According to evGW0, ordered In$_{0.25}$Al$_{0.75}$P (P6$_{3}$mc) has a calculated band gap of 2.68 eV.
At the DFT (r2SCAN) level, the (1 1 1) facet of NbWB (Fmmm) shows a work function of 3.64 eV.
According to DFT-PBEsol, the (1 0 0) facet of LaNb$_{3}$O$_{9}$ (Pmma) (remark: may be polar) has a surface energy of 2.34 J/m².
According to the study of a defect (r2SCAN, against HSE06's band edges), the point defect H$_\text{i}$ in Cu$_{2}$Ga$_{2}$TeS$_{3}$ (C2) has a defect's formation energy in mid-gap, under the growth that favours it of 1.80 eV.